Calculated properties

otherwise clean Si(001)-2×1, band of the twist of SiH2 bonded to two Si (mixed with the motion of the slab's own bonds; one mode per cell) at the reacting site before the step SiH2* → Si* + H2(g) (bridging the two atoms of one dimer (Si and Si)), 2.4 nm² cell / DFT (PBEsol) / harmonic frequency ω 524 cm^-1
α-quartz SiO2 (space group P3221), Mg on Si's site next to interstitial H, charge -1, C1 symmetry, local vibrational mode: the 2nd highest of 3, a bend or wag of H across its bond to O, in a phonon gap / RPBE at r2SCAN's lattice (remark: its lab check passed, but had no case like this) / harmonic mode frequency ω (72-site supercell, Brillouin zone sampled at one point) 1017 cm^-1